When hexagonal Be1 Li1 P1 in No. 194 is calculated with HSE06, the formation energy is -0.62 eV/atom.

We ran r2SCAN on rhombohedral As1 Cu1 S1 Si1 in No. 160 and found that its formation energy is -0.36 eV/atom.

When Zn(CN)2 in P-43m is calculated with r2SCAN, the formation energy is 0.17 eV/atom. Experimentally, Zn(CN)2 (phase not stated) has a formation enthalpy of 22.9 kcal/mol (single crystal, 298.15 K).

When cubic Lu1 Sn3 in No. 221 is calculated with r2SCAN, the formation energy is -0.27 eV/atom. In experiments on it, the formation enthalpy is -156.5 kJ/mol (e.m.f.).

We ran r2SCAN on cubic As1 Cu3 S4 in No. 215 and found that its formation energy is -0.27 eV/atom. In experiments on As1 Cu3 S4 (enargite, Pmn21), the formation enthalpy is -179 kJ/mol, or -0.2319 eV/atom (298.15 K).

We ran r²SCAN+rVV10 on monoclinic Br3 Ge2 La3 in No. 12 and found that its formation energy is -1.64 eV/atom.

When orthorhombic Ba3 Cl1 I5 in No. 38 is calculated with r²SCAN+rVV10, the formation energy is -2.26 eV/atom.

We ran r2SCAN on B2C2O7 in R32 and found that its formation energy is -1.80 eV/atom.

When cubic As4 Ca1 Zr3 in No. 221 is calculated with r2SCAN, the formation energy is -1.29 eV/atom.

When tetragonal In3 Pd1 in No. 123 is calculated with r2SCAN, the formation energy is -0.25 eV/atom.

When rhombohedral Sb1 Te2 Tl1 in No. 166 is calculated with r2SCAN, the formation energy is -0.25 eV/atom.

We ran r2SCAN on tetragonal Cd2 Li1 Sb1 Te1 in No. 115 and found that its formation energy is -0.44 eV/atom.

When SrCdBiH in R-3m is calculated with r2SCAN, the formation energy is -0.52 eV/atom.

When hexagonal Ge1 Ni3 Sb1 in No. 187 is calculated with r2SCAN, the formation energy is -0.24 eV/atom.

We ran r2SCAN on LiMg2Sn in I4/mmm and found that its formation energy is -0.24 eV/atom.

We ran r²SCAN+rVV10 on RbGeCl3 in R3c and found that its formation energy is -1.54 eV/atom.